Computed values

compound & symmetry & case & functional & remark & result \\
\hline
Ruddlesden-Popper Sr5Ti4O13 & - & (001) film at 0% biaxial strain, space group Ccc2, the ideal Ruddlesden-Popper cell's axes a ≤ b & DFT-PBEsol & the same calculation in PBEsol on the r2SCAN+rVV10 structure missed its lab check & a-axis high-frequency permittivity ε$_∞$ 5.86; ε$_∞$ (E ∥ b) 5.86; optical permittivity ε$_∞$ along c 5.67 \\
molybdenite (MoS$_2$) & P6$_3$/mmc & F$_{S}$ defect, 2H polytype, at the measured lattice, charge -1, atom: Mo with 5 S at 2.34 to 2.40 Å and 1 F at 2.88 Å, 2.9 Å from the defect & PBEsol ΔSCF on r2SCAN geometries & such values missed their lab check, which had only other elements & Mo 3d core-electron binding energy shift (ΔCEBE) relative to the pristine lattice -1.22 eV \\
amorphous In-Ga-Zn-O (In:Ga:Zn = 1:1:2) & - & Zn atom (bonded to 5 O; 2.45 Å from the defect) at interstitial H (charge -1; as a hydroxyl; nearest metals Zn at 2.3 Å, Zn at 2.5 Å, Zn at 2.6 Å, In at 2.9 Å and Zn at 2.9 Å) & HSE06 on r2SCAN geometries & such values missed their lab check; a learned potential made the glass; it may ionize in a larger cell; metals trap two of the electrons, and in HSE06 such forms are almost never as stable as charge +1; includes a lasting rearrangement of the glass & ⁶⁷Zn NMR quadrupolar coupling parameter C_Q -12.0 MHz \\
hydrogen-passivated (2×1) reconstruction of the silicon (001) surface, outside the reaction site & - & reaction Cl* + H* → HCl(g) (recombinative desorption) at neighbouring atoms of two dimers in one row (Si-Cl and Sn-H), periodic surface cell, 2.36 nm² & HSE06-D3(BJ)//r2SCAN+rVV10 & not checked against measurements & E$_{rxn}$ to fully separated products 2.55 eV; reaction energy with products still adsorbed 2.19 eV; product desorption energy 0.36 eV \\
Si$_3$N$_4$ (amorphous, 4.3 NH$_2$ + 4.3 NH per nm²) & - & Cl atom (bonded to Si) of intact adsorbed SiH2Cl2, adsorbate coverage of 0.86 per nm² & r2SCAN ΔSCF on r2SCAN+rVV10 geometries & its lab check passed, but had no case like this; one small patch, and a learned potential made the glass; the surface is metastable, as it has a lower form & Cl 2p3/2 binding energy (referenced to the vacuum level of the adsorbate-free surface, calibrated to one measured line) 203.76 eV \\
adsorbed CH$_3$N(CH$_2$)CH$_3$ on W(110) & - & - & rev-vdW-DF2 & - & total net Bader charge summed over the adsorbate atoms -0.46 e; Δφ on adsorption at 1.14 nm² per adsorbate -0.99 eV; highest adsorbate normal-mode frequency (harmonic approximation) 3030 cm^-1 \\
a-SiO$_2$ (4.1 OH/nm²) & - & O atom (in C3H7AlO; bonded to C and Al; accepting an H bond from O) of the adsorbed product of the step O-H* + O-AlMe(OiPr)* → (O)2Al(OiPr)* + CH4 (earlier: AlMe2(OiPr) monomer binds at O-H and loses Me as CH4), adsorbate coverage of 0.69 per nm² & PBEsol ΔSCF on r2SCAN+rVV10 geometries & its lab check passed, but had no case like this; one small patch, and a learned potential made the glass; the surface is metastable, as it has a lower form; the product may have lower forms & O 1s binding energy (referenced to the vacuum level of the adsorbate-free surface, calibrated to one measured line) 537.61 eV; O 1s BE shift from the substrate signal -0.56 eV \\
4H-SiC & - & Cl$_{C}$ defect, C_h site, net magnetic moment 0 μB when the charge is +1 and 1 μB when it is 0 & DFT-HSE06 & the spin is unsure; a lower electronic state was found; such values missed their lab check & PL band width W(0 K) for hole capture by the 0 state 0.45 eV \\